First-principles data

Task: estimate the r2SCAN molecular dynamics result for the recoil ejection of CuO from the surface of initially bare Cu(111), then modified (added O: 6.1 per nm²) (kick along the outward normal to the group CuO as a whole with ligands that it shared with its neighbours, which has 9 Cu-Cu and 2 O-Cu bonds to the surface and whose Cu lies 1.13 Å below the highest atom, 0.66 nm² cell at 0 K, one trajectory after a recoil of 7.654 eV).
Answer: outward normal displacement Δz of CuO at 13.5 fs 0.560 Å, outward normal displacement Δz of CuO at 26.33 fs 1.04 Å, outward normal displacement Δz of CuO at 42.09 fs 1.54 Å, outward normal displacement Δz of CuO at 61.57 fs 2.04 Å, outward normal displacement Δz of CuO at 80.65 fs 2.57 Å and outward normal displacement Δz of CuO at 98.5 fs 3.03 Å